Simulation summary

With DFT (PBEsol), we obtain for tetragonal Mn2CoRhZn4 in P4/mmm, #123 (2 + 2 superlattice) a formation energy of -0.1 eV/atom.
Calculations on BaLiCuO2 in P-4m2 (2 + 2 superlattice) with rigid-ion Morse (force field) (remark: doubtful: it relaxed to a cell whose proportions differ from the given one's by over 8%) yield a volume of 16 Å³/atom.
With DFT (PBEsol), we obtain for orthorhombic La2Co2NiPt in Pmna, #53 (2 + 2 superlattice) a volume of 19 Å³/atom.
Calculations on hexagonal Gd2Ni2SnGe in P-6m2, #187 (1 + 1 superlattice) with PET-OMat-S (machine-learned potential) yield a shear modulus (Hill average) of 30.81 GPa, a Young's modulus (Hill average) of 81.46 GPa, a highest zone-centre vibration of the computed cell of 230.7 cm⁻¹, a Poisson's ratio (Hill average) of 0.322, a longitudinal speed of sound in a polycrystal of 3.707 km/s and a transverse speed of sound in a polycrystal of 1.900 km/s.